Calculated properties

CaLi4AsP (P2/m) / CAM-B3LYP (remark: doubtful: it includes the strain energy of another functional's geometry) / mixing energy relative to CaLi4P2 and CaLi4As2 in the R-3m structure: 2.487 meV per atom